DFT results

We ran r2SCAN+rVV10 on a bilayer of ZrSSe (S-Zr-Se from the bottom) on HfSe2 in AbC BaC stacking (sites lettered from the bottom, anions in capitals, strained to a common lattice) (remark: not checked against measurements) and found that its vacuum-aligned VBM at Γ (upper-side vacuum) is -5.996 eV, its layer-projected weight of the valence band maximum (VBM) on layer 1 from the bottom is 99 %, its layer-projected weight of the valence band maximum (VBM) on layer 2 from the bottom is 1 %, its EC(M) − E_vac,top is -5.204 eV, its projected weight of the lowest-energy conduction band state on layer 1 from the bottom is 1 % and its projected weight of the lowest-energy conduction band state on layer 2 from the bottom is 99 %.

When a HfSSe (Se-Hf-S from the bottom) on SnS2 bilayer in AbC AbC stacking (anion positions in capital letters, lowest plane first, strained to remove the lattice mismatch) is calculated with r2SCAN+rVV10 (remark: not checked against measurements), the vacuum-aligned VBM at Γ (upper-side vacuum) is -6.092 eV, the layer-projected weight of the valence band maximum (VBM) on layer 1 from the bottom is 0.00 %, the layer-projected weight of the valence band maximum (VBM) on layer 2 from the bottom is 100 %, the EC(M) − E_vac,top is -5.180 eV, the projected weight of the lowest-energy conduction band state on layer 1 from the bottom is 69 % and the projected weight of the lowest-energy conduction band state on layer 2 from the bottom is 31 %.